Calculated properties

With HSE06, we obtain for Co$_2$LiP$_2$ (I4/mmm, tetragonal) (same cell size and shape as MgCo$_2$P$_2$) a lowest zone-center optical phonon frequency (negative if imaginary) of 231.2 cm-1.
With PBEsol, we obtain for Na$_2$AsPS$_4$ (P1, triclinic) (+2% uniaxial deformation along [001]) a lowest zone-center optical phonon frequency (negative if imaginary) of 56.30 cm-1, an average high-frequency dielectric constant of 5.712 and a directionally averaged long-wavelength refractive index of 2.390.
Calculations on SrCaRh4Sn4 (Cmmm) (-1.5% uniaxial strain along [001]) with PET-OMAD-S (machine-learned potential) yield a lowest zone-center optical phonon frequency (negative if imaginary) of 39.85 cm-1.
Calculations on SnGe$_3$Pb$_8$ (P3m1, trigonal) with r²SCAN yield a lowest zone-center optical phonon frequency (negative if imaginary) of 14.77 cm-1.